Calculated properties

r2SCAN predicts that LaPtCuSn2 (space group I-4m2) has a unscreened plasma energy of free electrons of 5.12 eV, a least unscreened plasma energy over polarisations of 4.78 eV, a lowest plasmon of 12.69 eV, a sunlight absorbed by an opaque piece of 46 %, a daylight through a 10 nm film of 33 % and a width of hyperbolic range of 0.00 eV.

HSE06 gives C26H16N2S2 (space group P-1) a calculated least direct gap of 2.18 eV and a calculated band gap with spin-orbit coupling of 2.18 eV.

r2SCAN predicts that WCo3 (space group I4/mmm) has a shear modulus of 143 GPa, a Young's modulus of 366 GPa, a Poisson ratio of 0.27, a density of 13.1 g/cm³, a hydrostatic bulk modulus of 270 GPa and a universal anisotropy index of 0.79.

r2SCAN+U predicts that SrCaCu(PO4)2 (space group P-1) has an electrons per atom (filled shells, Cu 3d) of 9.2, a band centre from the valence band top (filled shells, Cu 3d) of -3.16 eV, an electrons per atom (filled shells, P 3p) of 1.0, a band centre from the valence band top (filled shells, P 3p) of -4.82 eV, an electrons per atom (filled shells, O 2p) of 5.1 and a band centre from the valence band top (filled shells, O 2p) of -2.58 eV.

r2SCAN predicts that La5Gd3O12 (space group P1) has an electrons per atom (filled shells, Gd 4f) of 7.1, a band centre from the valence band top (filled shells, Gd 4f) of -2.01 eV, an electrons per atom (filled shells, O 2p) of 4.8 and a band centre from the valence band top (filled shells, O 2p) of -1.27 eV.

r2SCAN+U predicts that CsTl2CeBr6 (space group P21/c) has a volume of 41.1 Å³ per atom.

r2SCAN+rVV10 predicts that C10H8BrNO3 (space group P21) has an energy above hull of 392 meV/atom, a cohesive energy of 4.94 eV/atom and a density of 1.90 g/cm³.

r2SCAN gives Y2ZnPdO6 (space group P21/c) an electron effective mass of 2.30 electron masses.

r2SCAN predicts that ErBiW2O9 (space group Pnma) has an electron mass (along c) of 0.71 m_e, an electron mass (along b) of 2.5 m_e and an electron mass (along a) of 29 m_e.

r2SCAN+U shifted to the HSE06 gap gives Ca2VO3 (space group P-3m1) a refractive index at long wavelengths of 2.03, an electronic permittivity of 4.10, a refractive index at 589 nm of 2.09, a birefringence at long wavelengths of 0.062, a birefringence at 589 nm of 0.081 and a Abbe number of 20.

r2SCAN gives Rb3KOs2O8 (space group P-3m1) a cohesive energy with spin-orbit coupling of 4.46 eV/atom.

r2SCAN predicts that Fe13Si3 (space group Amm2) has a plasma frequency of 3.48 eV, a rms Fermi velocity of 3.48 ×10⁵ m/s, a resistivity times mean free path of 18.2 ×10⁻¹⁶ Ω m², a lowest plasma frequency of 3.37 eV, a highest plasma frequency of 3.55 eV and a resistivity times mean free path along best axis of 17.9 ×10⁻¹⁶ Ω m².

r2SCAN gives CsEu(SO4)2 (space group P-3) a volume of 18.3 Å³ per atom.

r2SCAN+rVV10 shifted to the HSE06 gap gives Sr6TeSe5 (space group C2/m) a refractive index at long wavelengths of 2.20, an electronic permittivity of 4.86, a refractive index at 589 nm of 2.32, a birefringence at long wavelengths of 0.000, a birefringence at 589 nm of 0.001 and a Abbe number of 13.

r2SCAN predicts that MgAgGa3 (space group P21/m) has a field gradient Vzz (Mg) of 0.74 ×10²¹ V/m², a field gradient's asymmetry (Mg) of 0.56, a quadrupole coupling size (Mg) of 3.55 MHz, a highest NQR line (Mg) of 1.01 MHz, a field gradient Vzz (Ag) of -4.61 ×10²¹ V/m² and a field gradient's asymmetry (Ag) of 0.67.

r2SCAN gives Ru2ZrGa (space group Fm-3m) a permittivity at 633 nm (ε1) of 16 and a permittivity at 633 nm (ε2) of 20.